AgBr4KPd (space group Pmmm, no. 47) was studied in PBE, where its mass density equals 4.334 g/cm^3, its average distance from each atom to its closest neighbor equals 2.702 Å, its lattice parameter a equals 4.034 Å, its b lattice parameter equals 7.192 Å, its unit-cell parameter c equals 7.567 Å and its avg. NN distance at the Ag site (8 neighbors) equals 3.192 Å.
Within PBE, O6PbSn2Sr (space group I4mm, no. 107) is found to have a mass density of 7.385 g/cm^3, an average distance from each atom to its closest neighbor of 2.179 Å, a lattice parameter a of 5.835 Å, a unit-cell parameter c of 8.297 Å and an avg. NN distance at the Sn site (5 neighbors) of 2.063 Å.